a free-standing (111) film of 5 cation layers cut from cubic P-43m HfO2, with 2 × (O replaced by 2 F) on each face per 44 Å² cell by PBEsol on r²SCAN+rVV10 geometries (remark: not checked against measurements) -> energy of the crystal that it was cut from relative to the bulk monoclinic (P21/c) phase 155.8 meV per cation
vacuum-separated Hf$_{0.5}$Zr$_{0.5}$O$_{2}$ (011) slab containing 5 cation planes and constructed from the non-centrosymmetric orthorhombic structure (space group Pca2_1), polar axis c, Hf and Zr in alternate planes, bare by one-shot HSE06 on r²SCAN+rVV10 orbitals and geometries (remark: not checked against measurements) -> energy of the crystal that it was cut from relative to the bulk monoclinic (P21/c) phase 66.1 meV per cation
vacuum-separated ZrO$_{2}$ (001) slab containing 6 cation planes and constructed from the non-centrosymmetric orthorhombic structure (space group Pca2_1), polar axis c, 1×2 cell, with 3 × (F⁻ added on the positive face and O replaced by F on the negative face) per 53 Å² cell by r²SCAN+rVV10 (remark: not checked against measurements) -> energy of the crystal that it was cut from relative to the bulk monoclinic (P21/c) phase 34.8 meV per cation, vacuum level at the polarization's positive face minus that at its negative face -0.31 eV